Calculated properties

the intermediate in the aqueous oxidation of the Si-Si bond of SiH(SiH3)2-SiH3 (a cluster model of silicon) by H2O2 with HF, 3 further explicit waters, etchant at 1 mol/L, its parts already together, multistep oxidation; at this point: with the bond whole; B3LYP-D4/C-PCM; silicon–silicon separation along the bond to the leaving group 2.365 angstrom
single Ru adatom on 1.5% biaxially tensile-strained Ti(0001); r2SCAN+rVV10 (remark: not checked against measurements); hopping diffusion barrier E_hop along the lowest-barrier direction 0.193 eV
amorphous In-Ga-Zn-O (In:Ga:Zn = 2:2:1), hydroxyl's O at interstitial H (charge +1); HSE06 ΔSCF on r2SCAN geometries (remark: a learned potential made the glass; without the cell's charged background, about 0.2 eV higher per unit of positive charge; some sites include a lasting rearrangement of the glass); O 1s ⟨ΔEb⟩ over 32 sites (zero at the mean O binding energy of the film without defects) 1.42 eV; minimum ΔEB(O 1s) over 32 sites, referenced to the mean for O in the defect-free film 0.67 eV; O 1s core-level binding energy shift relative to the O average in the defect-free film (maximum over 32 sites) 2.29 eV; O 1s BE shift vs. the defect-free film's O mean (average of the 3 sites with 2 Ga as bonded neighbors) 1.59 eV; O 1s core-level shift (CLS) from the mean O 1s binding energy of the defect-free film, averaged over the 3 sites with 1 Ga and 1 Zn nearest neighbours 1.39 eV; O 1s core-level shift (CLS) from the mean O 1s binding energy of the defect-free film, averaged over the 3 sites with 2 In and 1 Ga nearest neighbours 1.91 eV
Hf2Pt3 in I4/mmm, r2SCAN structure; r2SCAN + SOC + Boltzmann transport with a constant mean free path (remark: the same calculation in r2SCAN missed its lab check; the lattice has imaginary phonons at 295 K in one or more functionals; a component's sign depends on the scattering that is assumed); normal Hall coefficient at 295 K (low field along a, negative for n-type conduction) 0.814 ×10⁻¹⁰ m³/C; ordinary weak-field Hall coefficient at 295 K with the field along the c axis (negative for electron-like carriers) -0.097 ×10⁻¹⁰ m³/C; orientationally averaged weak-field ordinary Hall coefficient at 295 K 0.510 ×10⁻¹⁰ m³/C
amorphous In-Ga-Zn oxide (In:Ga:Zn = 1:1:2), Zn atom (bonded to 4 O; 3.08 Å from the defect) at an O vacancy (charge +2; the missing O was bonded to 2 Ga and 1 Zn; nearest metals Ga at 2.1 Å, Zn at 2.4 Å, Zn at 3.1 Å, Ga at 3.2 Å and Zn at 3.5 Å); HSE06 on r2SCAN geometries (remark: such values missed their lab check; a learned potential made the glass); ⁶⁷Zn NMR quadrupolar coupling parameter C_Q -18.0 MHz
cubic PdAl in P2₁3, #198, substitutional C (C_Pd) in the off-centre configuration; PBEsol + defect scattering theory (remark: not checked against measurements); residual resistivity per atomic percent in the dilute limit 60.1 μΩ cm per at.%
reaction MoO₂Br₂* + H* → MoO₂Br* + HBr* on Si-terminated tetragonal MoSi₂(112); harmonic transition-state theory on r2SCAN+rVV10//rev-vdW-DF2 (remark: the same calculation in rev-vdW-DF2 missed its lab check on barriers); common logarithm of the rate constant of the forward reaction in s⁻¹ per site, at 200 °C and unit coverages -0.1; common logarithm of the rate constant of the forward reaction in s⁻¹ per site, at 300 °C and unit coverages 2.3; common logarithm of the rate constant of the forward reaction in s⁻¹ per site, at 400 °C and unit coverages 3.9
pristine Ru(0001), reaction HfI4 → HfI3* + I* at a full inhibitor layer of acetylacetone (enol) (bound by Hacac → C5H7O2* + ½ H2; 2.5 per nm²), 1.57 nm² cell; optB88-vdW//r2SCAN+rVV10 (remark: not checked against measurements; from a constrained structure, not a true saddle; the inhibitors move aside, over an unknown barrier); TS energy relative to separated reactants -2.10 eV; ETS(inhibited) − ETS(uninhibited), each at its best site 2.54 eV